Calculated properties

DFT (PBE) predicts that the (001) surface plane of altaite (lead monotelluride) (9.6 Å film) (remark: doubtful: it includes the strain energy of another functional's geometry) has a surface energy of 0.19 J/m². DFT (PBE) predicts that the (100) surface of MgSiO3 [C2/m] (6.3 Å film) has an ionization potential of 7.71 eV. DFT (PBE) gives Sn_{Fe} in rhombohedral bismuth iron oxide (1 in 6) (remark: doubtful: the moment doesn't fit the electron count, so bands are partly filled on this k-mesh) a calculated widest gap near the Fermi level of 0.988 eV and a calculated gap between filled and empty levels of 0.000 eV. DFT (r2SCAN) gives the (11-20) surface plane of BaNa2S2 [P-3m1] (11.4 Å film) an ionization potential of 4.51 eV.